PBEsol predicts that Ti-site vanadium (site 1 of 2) in Ti3W3C5 in Cm (1 out of 9) has a density of states N(E) averaged over approximately EF ± 0.4 eV of 0.375 states/eV per atom.

PBEsol gives SrCu2As2 in I4/mmm a density of states N(E) averaged over approximately EF ± 0.4 eV of 0.364 states/eV per atom.

LDA predicts that Ti2TaNbSi8 in Pm has a density of states N(E) averaged over approximately EF ± 0.4 eV of 0.415 states/eV per atom.

r2SCAN+D3(BJ) gives Sn_{Ti} (site 1 of 2) in ordered Zr0.4Ti0.6N in R-3m (1 out of 12) a density of states N(E) averaged over approximately EF ± 0.4 eV of 0.393 states/eV per atom.

r2SCAN+SOC predicts that neutral Al_{i} in SrCaZr2Al8 in Cm (36-atom supercell) has a density of states N(E) averaged over approximately EF ± 0.4 eV of 0.379 states/eV per atom.

WC gives CrFeB4 in P-6m2 a density of states N(E) averaged over approximately EF ± 0.4 eV of 0.467 states/eV per atom.

PBEsol gives neutral V_{Hf} (next to 3 C and 3 N) in Hf3CN2 in P-3m1 (24-atom supercell under +0.8% (0001) biaxial strain ({111} of the parent cubic lattice)) a density of states N(E) averaged over approximately EF ± 0.4 eV of 0.165 states/eV per atom.

PBE predicts that Sn_{Ga} in PtInGa in F-43m (1 out of 8) has a density of states N(E) averaged over approximately EF ± 0.4 eV of 0.450 states/eV per atom.

SCAN gives a neutral O interstitial in AuSn4 in C2/c (30-atom cell) a density of states N(E) averaged over approximately EF ± 0.4 eV of 0.369 states/eV per atom.

PBE predicts that neutral V_{C} (site 1 of 3) in LiB2C4 in Amm2 (28-atom supercell) has a density of states N(E) averaged over approximately EF ± 0.4 eV of 0.090 states/eV per atom.

PW91 gives SnCSi6 in Pm a density of states N(E) averaged over approximately EF ± 0.4 eV of 0.160 states/eV per atom.

r²SCAN predicts that WMoP3As in Cm has a density of states N(E) averaged over approximately EF ± 0.4 eV of 0.330 states/eV per atom.

r²SCAN predicts that Hg substituting for Al (site 5 of 5) in GaAl5N3As3 in P3m1 (5% Hg) has a density of states N(E) averaged over approximately EF ± 0.4 eV of 0.076 states/eV per atom.

PBE gives B substituting for C in Si2CGe in Pmn21 (25% B) a density of states N(E) averaged over approximately EF ± 0.4 eV of 0.098 states/eV per atom.

GFN1-xTB (tight binding) gives neutral O_{i} in NbMoS4 in P-6m2 (biaxially strained by +3% in the (0001) plane, cell of 24 atoms) (remark: doubtful: it relaxed to a cell whose proportions differ from the given one's by over 8%) a density of states N(E) averaged over approximately EF ± 0.4 eV of 0.462 states/eV per atom.

r²SCAN gives a neutral Ru vacancy in TiTaRu2 in Fm-3m (32-atom cell) (remark: doubtful) a density of states N(E) averaged over approximately EF ± 0.4 eV of 0.582 states/eV per atom.

PBE+D4 gives neutral V_{In} in rock-salt indium mononitride (32-atom supercell) (remark: doubtful) a density of states N(E) averaged over approximately EF ± 0.4 eV of 0.384 states/eV per atom.

LAK predicts that S_{Br} in NaTiNBr in R3m (doped with 14.3% sulfur) has a density of states N(E) averaged over approximately EF ± 0.4 eV of 0.221 states/eV per atom, a spin polarisation in the vicinity of the Fermi level of 49.40 %, a net spin magnetic moment per cell of 3.984 Bohr magnetons and a largest local spin magnetic moment μ_spin of 0.588 Bohr magnetons.

PBEsol gives C15 TiCo2 in Fd-3m a density of states N(E) averaged over approximately EF ± 0.4 eV of 1.392 states/eV per atom.

PBEsol gives a two-dimensional (2D) nanosheet of iron monoselenide (FeSe) (remark: doubtful) a density of states N(E) averaged over approximately EF ± 0.4 eV of 0.754 states/eV per atom.

LAK predicts that neutral V_{Ta} (site 2 of 2) in Ta2WMoSe8 in Pmm2 (24-atom supercell) (remark: doubtful: the average over energy may be far from the value at the Fermi level itself, and can even change the other way) has a density of states N(E) averaged over approximately EF ± 0.4 eV of 0.492 states/eV per atom.

PBEsol predicts that Zr_{Hf} (6-fold site) in Hf3Si2 in P4/mbm (doped with 16.7% zirconium) has a density of states N(E) averaged over approximately EF ± 0.4 eV of 0.668 states/eV per atom.

PBEsol predicts that Fe_{Mn} in manganese aluminium boride MAB phase (1 out of 10) has a density of states N(E) averaged over approximately EF ± 0.4 eV of 0.565 states/eV per atom, a spin polarisation in the vicinity of the Fermi level of 18.72 %, a net spin magnetic moment per cell of 4.765 Bohr magnetons and a largest local spin magnetic moment μ_spin of 1.179 Bohr magnetons.

WC predicts that Fe3Co2Ni7 in Pmm2 has a density of states N(E) averaged over approximately EF ± 0.4 eV of 0.808 states/eV per atom, a spin polarisation in the vicinity of the Fermi level of -50.03 % and a largest local spin magnetic moment μ_spin of 2.857 Bohr magnetons.

rSCAN gives Pd_{Ir} in LiIrGa2 in I4/mmm (doped with 25% palladium and biaxially strained by +1.5% in the (001) plane) a density of states N(E) averaged over approximately EF ± 0.4 eV of 0.346 states/eV per atom.

PBEsol gives neutral V_{N} in WC-type tantalum(III) nitride (36-atom supercell) (remark: doubtful) a density of states N(E) averaged over approximately EF ± 0.4 eV of 0.166 states/eV per atom.

PBE predicts that Br_{Te} (next to 6 Ge) in Ge2SbAuTe5 in P3m1 (1 out of 20) has a density of states N(E) averaged over approximately EF ± 0.4 eV of 0.383 states/eV per atom.

PBE gives a two-dimensional (2D) nanosheet of MoSeTe (remark: doubtful) a density of states N(E) averaged over approximately EF ± 0.4 eV of 0.280 states/eV per atom.

PBE predicts that SnSi4C3Ge2 in P3m1 has a density of states N(E) averaged over approximately EF ± 0.4 eV of 0.142 states/eV per atom.

PBEsol predicts that neutral V_{Ti} in CsCl-type TiRu (32-atom supercell) has a density of states N(E) averaged over approximately EF ± 0.4 eV of 0.385 states/eV per atom.

PBEsol predicts that Cu3Al in P4/mmm has a density of states N(E) averaged over approximately EF ± 0.4 eV of 0.292 states/eV per atom.

PBEsol predicts that As_{Sb} in La2Sb in I4/mmm (1 out of 10) has a density of states N(E) averaged over approximately EF ± 0.4 eV of 1.155 states/eV per atom.